Computed values

ordered Si0.5Ge2.5N4 in R-3m by PBEsol -> a-axis lattice constant 5.779 angstrom, unit-cell edge length c 14.13 angstrom, ρ_calc 6.133 g/cm3, ⟨d_NN⟩ 1.913 angstrom, smallest first-neighbour distance of silicon 1.922 angstrom, maximum distance from Si to its first-shell neighbors 1.922 angstrom